Computed values

Compound  System  Theory  Remark  Result
the reaction AlI3* → AlI2* + I* on Al-terminated θ-CuAl2(001)  -  harmonic transition-state theory on r2SCAN+rVV10//rev-vdW-DF2  the same calculation in rev-vdW-DF2 missed its lab check on barriers; an earlier saddle may be higher; no saddle was found on the path  log10 kf(200 °C) in s⁻¹ 11.6; log10 kf(300 °C) in s⁻¹ 12.1; log10 kf(400 °C) in s⁻¹ 12.4; log10 of the backward rate constant in site⁻¹ s⁻¹ at 300 °C and unit coverages 9.6; log10 of the reactive sticking probability at 300 °C 0.0
cleavage of chlorine from surface-bound AlClF₂, with AlF₂ and Cl both staying adsorbed, on RuAl(100) terminated by aluminum  -  harmonic transition-state theory on RPBE//rev-vdW-DF2  -  log10 kf(200 °C) in s⁻¹ 3.1; log10 kf(300 °C) in s⁻¹ 4.9; log10 kf(400 °C) in s⁻¹ 6.1; log10 of the backward rate constant in site⁻¹ s⁻¹ at 300 °C and unit coverages 8.5; log10 of the reactive sticking probability at 300 °C 0.0
elementary step CH₂CHNH₂* → CH₂CHNH* + H* at the Al/Ni-terminated (110) surface of NiAl  -  harmonic transition-state theory on optB88-vdW//rev-vdW-DF2  the same calculation in rev-vdW-DF2 missed its lab check on barriers  log10 kf(200 °C) in s⁻¹ 5.7; log10 kf(300 °C) in s⁻¹ 6.9; log10 kf(400 °C) in s⁻¹ 7.9; log10 of the backward rate constant in site⁻¹ s⁻¹ at 300 °C and unit coverages 4.9; log10 of the reactive sticking probability at 300 °C -4.4
CH₃OH* dissociation into CH₃* and OH* on Mo(110)  -  harmonic transition-state theory on RPBE//rev-vdW-DF2  a lower path, on which other bonds change too, may exist  log10 kf(200 °C) in s⁻¹ 1.1; log10 kf(300 °C) in s⁻¹ 3.3; log10 kf(400 °C) in s⁻¹ 4.8; log10 of the backward rate constant in site⁻¹ s⁻¹ at 300 °C and unit coverages -10.4; log10 of the reactive sticking probability at 300 °C -10.8
surface reaction Ta(CH₃)₃Cl₂* + Al(CH₃)₃* ⟶ Al(CH₃)₃Cl* + Ta(CH₃)₃Cl* on the Al-terminated Al₃Ta(110) slab  -  harmonic transition-state theory on r2SCAN+rVV10//rev-vdW-DF2  the same calculation in rev-vdW-DF2 missed its lab check on barriers; an adsorbed state has a lower form, perhaps behind a barrier; DFT didn't follow the whole path  log10 of the forward rate constant in s⁻¹ at 200 °C, per site at unit coverages 7.5; log10 of the forward rate constant in s⁻¹ at 300 °C, per site at unit coverages 8.2; log10 of the forward rate constant in s⁻¹ at 400 °C, per site at unit coverages 8.7
the reaction Ta(N(CH3)2)(NH)* + H* → Ta(NH)* + HN(CH3)2* on N-terminated ε-TaN(10-11)  -  harmonic transition-state theory on rev-vdW-DF2  this method missed its lab check on barriers; the saddle is only one stage's, and another may be higher; DFT didn't follow the whole path  log10 of the forward rate constant in s⁻¹ at 200 °C, per site at unit coverages -8.7; log10 of the forward rate constant in s⁻¹ at 300 °C, per site at unit coverages -4.7; log10 of the forward rate constant in s⁻¹ at 400 °C, per site at unit coverages -2.0; log10 of the backward rate constant in site⁻¹ s⁻¹ at 300 °C and unit coverages 5.1
reaction CH2NH2* → CH2* + NH2* on Mo/Si-terminated tetragonal MoSi2(110)  -  harmonic transition-state theory on RPBE//rev-vdW-DF2  -  log10 kf(200 °C) in s⁻¹ 1.7; log10 kf(300 °C) in s⁻¹ 3.8; log10 kf(400 °C) in s⁻¹ 5.3; log10 of the backward rate constant in site⁻¹ s⁻¹ at 300 °C and unit coverages -1.5
the reaction Ru(tmm)(CO)3* → Ru(CO)3* + tmm* on Ru(0001) precovered with 7.5 NH per nm²  1.59 nm² cell, tmm: trimethylenemethane  harmonic transition-state theory on rev-vdW-DF2  this method missed its lab check on clean surfaces' barriers; the barrier may be too high, as the path starts above the reactants' lowest state; DFT didn't follow the whole path; may be too fast, as any rise to the separated fragments isn't counted  log10 kf(200 °C) in s⁻¹ -3.8; log10 kf(300 °C) in s⁻¹ -0.8; log10 kf(400 °C) in s⁻¹ 1.4; log10 of the probability of reaction per impinging gas molecule at 300 °C, provided the layer does not block it 0.0
*CNC(CH₃)NC → *CNC(CH₂)NC + *H on Rh(111) predosed with oxygen to 9.9 atoms nm⁻²  surface cell area 1.01 nm²  harmonic transition-state theory on RPBE//rev-vdW-DF2  the layer rearranges into a higher form than its reference, and a lower one may exist; the search may have missed a lower arrangement of the layer  log10 kf(200 °C) in s⁻¹ -15.1; log10 kf(300 °C) in s⁻¹ -10.4; log10 kf(400 °C) in s⁻¹ -7.1; log10 of the backward rate constant in site⁻¹ s⁻¹ at 300 °C and unit coverages -0.5
reaction Ti(CH3)2Cp2* → Ti(cyclo[CCHCHCHCH])(CH3)2(Cp)* + H* on Al-terminated Al3Ti(110)  -  harmonic transition-state theory on RPBE//rev-vdW-DF2  it probably has a faster way to split; the reactant is unbound in this method, so this means little  log10 kf(200 °C) in s⁻¹ -3.0; log10 kf(300 °C) in s⁻¹ -0.3; log10 kf(400 °C) in s⁻¹ 1.6
cleavage of hydrogen from surface-bound CH₃C(CH₂)NCHC, with CH₃C(CH)NCHC and H both staying adsorbed, on CoSi₂(111) terminated by silicon  -  harmonic transition-state theory on r2SCAN+rVV10//rev-vdW-DF2  the same calculation in rev-vdW-DF2 missed its lab check on barriers  log10 kf(200 °C) in s⁻¹ 11.4; log10 kf(300 °C) in s⁻¹ 11.8; log10 kf(400 °C) in s⁻¹ 12.0; log10 of the backward rate constant in site⁻¹ s⁻¹ at 300 °C and unit coverages 7.3
the reaction NHNH* → 2 NH* on Ir(211)  -  harmonic transition-state theory on optB88-vdW//rev-vdW-DF2  the same calculation in rev-vdW-DF2 missed its lab check on barriers  log10 kf(200 °C) in s⁻¹ 1.8; log10 kf(300 °C) in s⁻¹ 3.7; log10 kf(400 °C) in s⁻¹ 5.0; log10 of the backward rate constant in site⁻¹ s⁻¹ at 300 °C and unit coverages -7.1; log10 of the reactive sticking probability at 300 °C 0.0